First-principles data

| formula | space group | case | functional | remark | result |
|---|---|---|---|---|---|
| ZrP2O7 | Pnnm | Nb on Zr's site, in the growth that favours it most | r2SCAN with HSE06 band edges | The perfect crystal gains by a distortion that a defect or a carrier set off in another calculation, so it is probably unstable at 0 K, and these numbers are for the undistorted form | defect formation energy of the +1 charge state for EF at the valence band edge -3.34 eV; defect formation energy of the 0 charge state for EF at the valence band edge 0.57 eV; defect formation energy of the -1 charge state for EF at the valence band edge 5.72 eV; defect formation energy of the -2 charge state for EF at the valence band edge 12.29 eV |
| rhombohedral Li4TaNb3O12 | R3, No. 146 | Nb monovacancy (V_Nb), 3a site, fractional coordinates 0, 0, 0.86, growth limit where the defect forms most readily | r2SCAN with HSE06 band edges | - | defect formation energy of the +2 charge state for EF at the valence band edge 3.26 eV; defect formation energy of the +1 charge state for EF at the valence band edge 5.08 eV; defect formation energy of the 0 charge state for EF at the valence band edge 6.30 eV; defect formation energy of the -1 charge state for EF at the valence band edge 8.67 eV |